Computed values

r2SCAN meta-GGA predicts that Nb2TaVSi4Sb4 [I4mm] has a N(E) within ~0.4 eV of EF of 0.222 states/eV per atom.

r2SCAN meta-GGA gives Co2CrCuN [P4/mmm] (with the lattice vectors of CrCo2PdN) a total magnetic moment per atom of 1.2 Bohr magnetons per atom.

GGA-PBEsol predicts that NOP [Cc] has a calculated min. direct gap of 5.508 eV.

HSE06 hybrid DFT predicts that Mg2MnSe3 [Imm2] (parallel spin alignment) has a total magnetic moment per atom of 0.8 Bohr magnetons per atom.

HSE06 hybrid DFT gives OSiSr3 [Imma] a unit-cell edge length a of 7.108 Å, a unit-cell parameter b of 10.08 Å, a c lattice constant of 7.146 Å, a density ρ of 3.982 g/cm3, an average nearest-neighbour interatomic distance of 2.669 Å and a minimum distance from Si to its nearest neighbors of 3.165 Å.

GGA-PBEsol predicts that Al2Mo2TaW3 [C2] has a N(E) within ~0.2 eV of EF of 0.303 states/eV per atom.

rVV10 predicts that Cr2Ga2Se5 [P-3m1] (remark: without LO-TO splitting) has an ω_max(Γ) of 243 cm-1.

OFR2 gives rock-salt ScN [Fm-3m] (+1.5% biaxial strain in the (110) plane) (remark: doubtful: the gap is so narrow that the bands may be crossed or inverted) a calculated band-gap energy of 0.0 eV. As measured, unstrained ScN (Fm-3m) has a band gap of 0.9 eV.

SG4 gives C6H4S4 [P2_1/c] (P = 3 GPa) a calculated band-gap energy of 0.9 eV.

GGA-PBEsol predicts that CCoFe [P2/m] (spin spiral with a rotation angle of 90°) has an average nearest-neighbour interatomic distance of 1.884 Å.

SevenNet-l3i5 (machine-learned potential) gives IrCu6 [R-3m] a formation energy from the elements of 0.1 eV per atom.

r2SCAN+rVV10 predicts that ordered VPtSe2.5Te1.5 [P3m1] (with the lattice vectors of Ta2Pt2Se5Te3) (remark: doubtful: the average over energy may be far from the value at the Fermi level itself, and can even change the other way) has a N(E) within ~0.4 eV of EF of 0.431 states/eV per atom.

r2SCAN-L gives FeIr3Mn4 [I4/mmm] a calculated band-gap energy of 0.0 eV.

GGA-PBEsol gives NiRh3 [P6_3/mmc] (P = 8 GPa) a volume of 13 Å³/atom.

r2SCAN meta-GGA gives Li10O9Zn4 [P4_2/nmc] (+1% equibiaxial strain in (001)) a volume of 10 Å³/atom.

AM05 gives CuAg [Pmma] (remark: doubtful) an average band velocity magnitude at EF of 9.319 10⁵ m/s.